According to HSE06, Cd4P7Te (P1) (middle pair) has a calculated widest gap near the Fermi level of 1.125 eV and a calculated gap between filled and empty levels of 1.125 eV.